Calculated properties

[GGA-PBEsol] NiSi, (001)-oriented film, approximately 11 Å thick, with Pt on the outermost Ni sites: density of states within about 0.2 eV of the Fermi level = 0.325 states/eV per atom